DFT results

crystal; symmetry; theory; result
SrRh2InGe; P4/nmm; r2SCAN meta-GGA; "nearest neighbours (Rh–Ge) 2.47 Å; nearest neighbours (Rh–In) 2.74 Å; nearest neighbours (Sr–Rh) 3.26 Å"
BiCaKBr6; P-31c; r2SCAN+rVV10; "nearest neighbours (Bi–Br) 2.87 Å; nearest neighbours (Ca–Br) 2.88 Å; nearest neighbours (K–Br) 3.24 Å"
Na2K3F6; C2/m; r2SCAN meta-GGA; "nearest neighbours (Na–F) 2.15 Å; nearest neighbours (K–F) 2.54 Å"
MnPd12Au5; C2/m; r2SCAN meta-GGA; "nearest neighbours (Mn–Pd) 2.76 Å; nearest neighbours (Pd–Pd) 2.76 Å; nearest neighbours (Mn–Au) 2.77 Å; nearest neighbours (Pd–Au) 2.78 Å"
Co6ScGe4Si2; P6/mmm; r2SCAN meta-GGA; "nearest neighbours (Co–Si) 2.33 Å; nearest neighbours (Ge–Ge) 2.39 Å; nearest neighbours (Co–Ge) 2.42 Å; nearest neighbours (Sc–Ge) 2.60 Å"
W3O8; P2/c; r2SCAN+U; nearest neighbours (W–O) 1.78 Å
Cm3CoAl3Ge2; P-62m; r2SCAN meta-GGA; "nearest neighbours (Co–Al) 2.63 Å; nearest neighbours (Al–Ge) 2.80 Å; nearest neighbours (Cm–Co) 2.82 Å"
Mn3SbO8; P63mc; r2SCAN+U; "nearest neighbours (Mn–O) 1.90 Å; nearest neighbours (Sb–O) 1.97 Å"
AgK3H4; Imm2; r2SCAN meta-GGA; "nearest neighbours (Ag–H) 1.77 Å; nearest neighbours (K–H) 2.48 Å"
FeMn; P4/nmm; r2SCAN meta-GGA; "nearest neighbours (Fe–Fe) 2.58 Å; nearest neighbours (Mn–Fe) 2.62 Å"
TaMoS4; Cmm2; r2SCAN+rVV10; "nearest neighbours (Mo–S) 2.42 Å; nearest neighbours (Ta–S) 2.44 Å"
GaZrCu2; P63/mmc; r2SCAN meta-GGA; "nearest neighbours (Cu–Ga) 2.52 Å; nearest neighbours (Cu–Zr) 2.73 Å"
Pa3NaK4S8; R-3m; r2SCAN+rVV10; "nearest neighbours (Pa–S) 2.75 Å; nearest neighbours (Na–S) 2.88 Å; nearest neighbours (K–S) 3.10 Å"
UEu2CaN4; I4/mmm; r2SCAN meta-GGA; "nearest neighbours (U–N) 2.10 Å; nearest neighbours (Ca–N) 2.48 Å; nearest neighbours (Eu–N) 2.52 Å"
HfTi2SnC; P4/mmm; r2SCAN meta-GGA; "nearest neighbours (Ti–C) 2.11 Å; nearest neighbours (Hf–C) 2.28 Å; nearest neighbours (Hf–Sn) 2.98 Å"
Nb2Co2In; P4/mbm; r2SCAN meta-GGA; "nearest neighbours (Co–Co) 2.56 Å; nearest neighbours (Nb–Co) 2.57 Å; nearest neighbours (Co–In) 2.77 Å"